Simulation summary

formula  symmetry  system  method  remark  formation energy [eV per atom]
MgS2  R-3m  -  MACE-MPA-0+D3(BJ) (machine-learned potential)  -  -1.00
W2As2IBr  Pm  -  LDA  doubtful: it includes the strain energy of another functional's geometry  0.00
In5GaAl4As2Sb8  C2, #5  -  r2SCAN  -  -0.27
Sb4S3SeTe2  Pm, #6  nanosheet, 1 layer  PET-OMat-S+D3(BJ) (machine-learned potential)  -  -0.17
CdHgSeTe  R3m, #160  -  SevenNet-0 (machine-learned potential)  -  -0.37
TiAsI  P3m1  -  LDA  -  -0.78
Ta2AsP  Imm2, #44  -  MACE-MPA-0 (machine-learned potential)  -  -0.68
CoIrPdNi5Si8  Pm, #6  -  PBEsol  -  -0.62
Bi3Sb3Se3Te5S  -  sheet  PBEsol  -  -0.22
TiTaO4  P2_1/c, #14  -  PBEsol  doubtful: it includes the strain energy of another functional's geometry  -2.95
Ge2Se3S  P1, #1  -  r2SCAN  doubtful: it includes the strain energy of another functional's geometry  -0.33
Sb4SSeTe4  Pm, #6  nanosheet, 1 layer  PBE+D3(BJ)  -  -0.08
TaNbW2SSe7  Pm, #6  -  rev-vdW-DF2  doubtful: it includes the strain energy of another functional's geometry  -0.71
Pt2GeSi  Cm, #8  -  PBEsol  doubtful: it includes the strain energy of another functional's geometry  -0.61
Co2Ir7Ag2Cu  Pm  -  SevenNet-l3i5 (machine-learned potential)  -  0.10
Ga2AlAs3  Pm, #6  -  PBE+D3  doubtful: it includes the strain energy of another functional's geometry  -0.39